Simulation summary

Crystal & Symmetry & System & Functional & Mean distance to the nearest neighbour [Å] & Height between the outermost atoms [Å] & Mean spacing of the layers [Å] \\
\hline
Hf3ZrSSe7 & Cm & sheet, 2 layers & PBE+D3(BJ) & 2.639 & 9.278 & 6.067 \\